r²SCAN+rVV10 predicts that CsBiZn2Br8 [No. 148] has an electron mass m* in the basal (ab) plane of 0.55 mₑ and an electron effective mass along c of 5.3 mₑ.

r2SCAN meta-GGA predicts that Li3AlBi2 [Ibam] has an electron effective mass m_e* along the b direction of 0.28 mₑ, an effective electron mass in the a direction of 0.37 mₑ and an electron effective mass along c of 0.54 mₑ.

r2SCAN meta-GGA predicts that green phase BaLu2CuO5 has a pressure derivative of the band gap of -1.3 meV/GPa, a calculated derivative of the band gap with respect to ln V of 0.18 eV, a calculated volume deformation potential of the minimum direct band gap of 0.18 eV, a logarithmic derivative of the magnetic moment with respect to volume of 0.07 and a K of 140 GPa.

r²SCAN+U gives NdVO3 [No. 2] an electron effective mass at 28° from the b axis of 9.7 mₑ, an effective mass of conduction electrons along a direction inclined 12° to the reciprocal lattice vector a* of 11 mₑ and an effective mass of electrons at an angle of 11° to [011] of 27 mₑ.

r2SCAN meta-GGA predicts that LaGdIn6 [No. 123] has a plasma energy of 5.16 eV, an RMS Fermi velocity of 7.30 ×10⁵ m/s, a product of electrical resistivity ρ and carrier mean free path λ of 14.7 ×10⁻¹⁶ Ω m², a min. plasma freq. of 5.14 eV, a plasma frequency along the direction where it is highest of 5.20 eV and a ρλ product along the best axis of 14.6 ×10⁻¹⁶ Ω m².

r²SCAN+U gives Ba(VO)2(PO4)2 [P21/c] a maximum spin moment within an atomic sphere of 0.72 μ_B and a stabilization energy of the best altermagnetic state over the best competing magnetic state of -1.9 meV per magnetic atom.

r2SCAN meta-GGA predicts that ScRhPtSn [No. 216] has a density of states at the Fermi level with spin-orbit coupling of 0.56 per eV per atom.

r2SCAN meta-GGA predicts that monoclinic ThC2 has a density of states at the Fermi energy of 0.34 per eV per atom.

r2SCAN meta-GGA predicts that Nb5Cu4Si4 [No. 87] has a stiffness matrix element C16 of 3.0 GPa.

r²SCAN+rVV10 gives Nb2SiTe4 [No. 2] a mean Bader effective charge Q_B of Nb of 1.09 e, a mean Bader effective charge Q_B of Si of -0.06 e and a mean Bader effective charge Q_B of Te of -0.53 e.

r2SCAN meta-GGA predicts that CaMgZn [No. 63] has a reflectivity at 450 nm of 71 %, a reflectivity at 550 nm of 77 %, a reflectivity at 633 nm of 75 % and a reflectivity at 650 nm of 75 %.

r²SCAN+rVV10 gives Hg2AsCl [No. 51] a m_dh* of 0.63 mₑ, an effective density of states in the valence band at room temperature of 1.3e+19 cm⁻³ and an energy separation between the two highest valence bands of 0.22 eV.